Simulation summary

Formula; System; Method; Energy of the quartet relative to the doublet [kJ/mol]
gaseous Ni(CH3NC(CH2)NCH3)(Me-amd); Me-amd: N,N'-dimethylacetamidinate; PW6B95-D3(BJ)//ωB97X-D3(BJ); 17.4